With HSE03, we obtain for NiAs-type CuSn (+1.2% (10-10) biaxial strain) (remark: doubtful: the k-mesh, or the interpolation on it, may be too coarse) a mean density of states in a window of roughly ±0.2 eV centred on EF of 0.289 states/eV per atom and a mean magnitude of the group velocity on the Fermi surface of 12.60 10⁵ m/s.

Calculations on rock-salt LaO (+3% biaxial strain in (001), no Poisson relaxation) with TM yield a mean density of states in a window of roughly ±0.2 eV centred on EF of 0.531 states/eV per atom, a mean magnitude of the group velocity on the Fermi surface of 6.794 10⁵ m/s, a strain energy of 27.39 meV per atom and a ⟨σ∥⟩ (tension positive) of 8.211 GPa.

With BLYP, we obtain for CN3Ta4 (space group P2/m) a mean density of states in a window of roughly ±0.2 eV centred on EF of 0.328 states/eV per atom.

Calculations on Zr8AlGa (space group P4/m) with r2SCAN+SOC yield a mean density of states in a window of roughly ±0.2 eV centred on EF of 1.178 states/eV per atom.

With PBEsol, we obtain for MgHfIrAl (space group F-43m) (on the lattice of MgHfIrGa) a mean density of states in a window of roughly ±0.2 eV centred on EF of 0.211 states/eV per atom and a mean magnitude of the group velocity on the Fermi surface of 3.133 10⁵ m/s.

Calculations on Ca3InO (space group Pm-3m) with HSE06 yield a mean density of states in a window of roughly ±0.2 eV centred on EF of 0.369 states/eV per atom.

Calculations on Mg2Pt3Sc2 (space group R-3m) with LDA yield a mean density of states in a window of roughly ±0.2 eV centred on EF of 0.541 states/eV per atom.

Calculations on AuGaNi2 (space group P4/mmm) with r2SCAN yield a mean density of states in a window of roughly ±0.2 eV centred on EF of 0.477 states/eV per atom and a mean magnitude of the group velocity on the Fermi surface of 2.144 10⁵ m/s.